HSE06 gives a (001)-oriented surface of Rh<sub>5</sub>In<sub>6</sub> (No. 71) (6.8 Å slab) a work function φ of 4.47 eV.
LDA gives Ti3RhCo5Ir3 (P2/m) a density of states within about 0.4 eV of the Fermi energy of 1.154 states/eV per atom.
WC predicts that MgTiPt<sub>6</sub> (No. 123) has a density of states within about 0.4 eV of the Fermi energy of 0.591 states/eV per atom.
PBEsol predicts that Sc<sub>6</sub>As<sub>3</sub>Sb<sub>2</sub>Bi (No. 12) has a density of states within about 0.4 eV of the Fermi energy of 0.250 states/eV per atom.
LAK gives C substituting for N (site 2 of 8) in InAlN2 (Pm) (12.5% C) a calculated largest E<sub>g</sub> near the Fermi energy of 0.688 eV and a calculated E<sub>gap</sub> (HOMO-LUMO) of 0.000 eV. Experimentally, Al0.5In0.5N (alloy, wurtzite, P63mc) has an optical gap of 2.56 eV (film, sputtered on sapphire, degenerate n-type 10^20-10^21 cm-3, Burstein-Moss shifted).
LDA gives a Hf-for-Zr substitution (Hf<sub>Zr</sub>) in ZrNi<sub>2</sub>Al<sub>5</sub> (No. 12) (substituted fraction x = 1/4) (remark: doubtful) a density of states within about 0.4 eV of the Fermi energy of 0.301 states/eV per atom.
HSE06 predicts that a (100)-oriented surface of MgTaRh<sub>2</sub> (No. 139) (6.3 Å slab) has a density of states within about 0.2 eV of the Fermi energy of 0.722 states/eV per atom.
r2SCAN predicts that Ga<sub>6</sub>As<sub>4</sub>PSb (No. 1) (remark: doubtful) has an electron effective mass m* of 0.19 mₑ.